O interstitial near the amorphous ZrO2/amorphous Al2O3 interface, 3.2 Å deep in the amorphous ZrO2 measured from interface #2, number of bonds: 2 to O for charge +2 e, 3 to Zr for charge -2 e by HISS (remark: one site in one model; a metastable level in HSE06; the defect moves or rebonds away from this site; its depth differs with its charge; the same calculation in HSE06 missed its lab check) -> trap energy ET − EV for the 0/-1 transition, with respect to the a-ZrO2 valence band 2.48 eV, trap energy ET − EV for the -1/-2 transition, with respect to the a-ZrO2 valence band 2.08 eV